According to phonons alone in r²SCAN, at 300 K, LiPdAl2 (space group Fm-3m) has an electron MFP at 300 K from r²SCAN of 19.8 nm. According to r²SCAN+rVV10, LaI3 (lanthanum triiodide) (space group Cmcm) has an electron density-of-states effective mass of 1.44 m₀, a minimum directional electron effective mass of 1.30 m₀, a maximum directional electron effective mass of 1.52 m₀, a CB to CB+1 separation ΔE at the CBM k-point of 0.33 eV, a hole DOS mass of 0.95 m₀ and a lowest hole effective mass in any crystal direction of 0.31 m₀.